| Formula | Case | Functional | Remark | Electric quadrupole coupling constant C_Q of the O-17 nucleus [MHz] | Electric field gradient asymmetry parameter |
|---|---|---|---|---|---|
| underdense amorphous InGaZnO4 of density 4.75 g/cm³ | O atom (bonded to 1 Ga and 2 Zn; to 1 In, 1 Ga and 2 Zn without the defect; 3.35 Å from the defect) at interstitial H (charge -1; as a hydroxyl; nearest metals Zn at 2.4 Å, In at 2.7 Å, In at 2.8 Å, Zn at 2.9 Å and In at 2.9 Å) | r2SCAN meta-GGA | such values missed their lab check; a learned potential made the glass; metals trap two of the electrons, and in HSE06 such forms are almost never as stable as charge +1; includes a lasting rearrangement of the glass; the sign means little, as η is near 1 | -4.04 | 0.90 |